With r2SCAN and r2SCAN+rVV10, we obtain for Cd4MgS5 (space group I-4) (remark: signs depend on the cell's orientation) a bare electronic contribution to r41 of -1.33 pm/V, a bare electronic contribution to r63 of -1.33 pm/V, a bare electronic contribution to r51 of -0.99 pm/V and a bare electronic contribution to r13 of -0.99 pm/V.
With r²SCAN, we obtain for CuAu-type GaInP2 (remark: signs depend on the cell's orientation) a bare electronic contribution to r51 of 2.46 pm/V and a bare electronic contribution to r13 of 2.48 pm/V.
With r²SCAN, we obtain for Zr3HfO8 (space group I-42m) (remark: signs depend on the cell's orientation) a bare electronic contribution to r41 of 0.09 pm/V and a bare electronic contribution to r63 of 0.08 pm/V.
Calculations on Cu2GaAlSe4 (space group I-4) with r²SCAN (remark: signs depend on the cell's orientation) yield a bare electronic contribution to r41 of 1.62 pm/V, a bare electronic contribution to r63 of 1.62 pm/V, a bare electronic contribution to r13 of 0.36 pm/V and a bare electronic contribution to r51 of 0.36 pm/V.